DFT results

With vdW-DF2, we obtain for tetragonal Co2Sr2GeSi (P4mm) (remark: doubtful: it includes the strain energy of another functional's geometry) an E_f of -0.35 eV atom⁻¹.